First-principles data

Si–O bond cleavage by HF in the low-k organosilicate cluster model Si(CH3)(OH)2-OH in aqueous solution, 3 additional explicit H₂O, etchant at 1 mol L⁻¹, associative reaction path by ωB97M-V/SMD//B3LYP-D4 (remark: this method missed its lab check; in ωB97M-V/SMD it lies below a neighboring minimum, so is no barrier from that side) => Gibbs free energy of TS2 (2 H transfers) relative to the separated reactants at 25 °C 65.9 kJ mol⁻¹, G(TS3, Si-O breaking) − ΣG(isolated reactants) at 25 °C 24.8 kJ mol⁻¹
aqueous conversion of [MoO4]²⁻ to [MoO3(C3H2O4)(H2O)]²⁻ by uptake of one neutral C3H4O4 molecule, ligand, in any protonation state: malonate by DLPNO-CCSD(T)/CBS//B3LYP-D4 plus ωB97M-V/SMD solvation with no outer waters (remark: not checked against measurements, and ωB97M-V/SMD's mean absolute error on binding constants is 8.1 log units) => decimal logarithm of the equilibrium constant K at 25 °C 6.3
wurtzite beryllium monoxide [P63mc, no. 186], interstitial Li, charge state +1, free-carrier scattering neglected, defect concentration 1 × 10²⁰ cm⁻³, directionally averaged by r2SCAN + T-matrix and Boltzmann transport (remark: this method missed its lab check on dopants that give free carriers; the defect's scattering is probably a little low) => κ_L at 200 K 425 W/(m K), κ_L at 400 K 168 W/(m K), κ_L at 600 K 108 W/(m K)
Si substituting for Ti in a stack of amorphous HfO2 sandwiched between TiN(001) electrodes, with 5.2 nm⁻² of excess O, N = 8.6×10¹³ cm⁻², 0.9 Å from the electrode's outermost plane at interface 1, site with 5 N and 1 O bonds by PBEsol (remark: one site in one model; the defect moves or rebonds away from this site; includes another atom's leaving its site; only its sign was checked against measurements) => electron barrier shift (positive for an increase in effective work function) -0.32 eV